Computed values

clean (0001) facet of α-phase Al2O3, ordered monolayer of the phosphonic acid C11H26NO3P (R-PO(OH)2 → RPO3H* + H*, R = 11-aminoundecyl, H* on a surface anion), 5.11 molecules per nm², 1 per cell
functional: rev-vdW-DF2
remark: this kind of calculation missed its lab check; such changes were mostly too negative; protons moved, so the layer isn't quite the equation's product; includes a rearrangement of the surface
coating-induced work function change Δφ from the vacuum level shift under flat-band conditions: -0.34 eV

hydroxylated monoclinic HfO2(-111) with terminal and bridging OH densities of 2.3 and 2.3 nm⁻² respectively, ordered monolayer of the silanetriol C4H12O3Si (O-H* + R-Si(OH)3 → O-Si(OH)2R* + H2O, R = butyl), 4.58 molecules per nm², 2 per cell
functional: BEEF-vdW on rev-vdW-DF2 geometries
remark: this kind of calculation missed its lab check; such changes were mostly too negative; the silanes aren't cross-linked
coating-induced work function change Δφ from the vacuum level shift under flat-band conditions: -0.96 eV

(111) face of bare rhodium, ordered monolayer of the phosphonic acid C4H11O3P (R-PO(OH)2 → RPO3H* + ½ H2, R = butyl), 4.02 molecules per nm², 1 per cell
functional: rev-vdW-DF2
remark: this kind of calculation missed its lab check; such changes were mostly too negative
work function change upon coating: -1.67 eV

hydroxylated wurtzite ZnO(0001), with 5.6 bridging OH per nm², ordered monolayer of the aminosilane C12H29NSi (O-H* + R-SiMe2(NMe2) → O-SiMe2R* + HNMe2, R = octyl), 2.77 molecules per nm², 1 per cell
functional: BEEF-vdW on rev-vdW-DF2 geometries
remark: this kind of calculation missed its lab check; the polar slab has an unscreened field; such changes were mostly too negative
coating-induced work function change Δφ from the vacuum level shift under flat-band conditions: 0.79 eV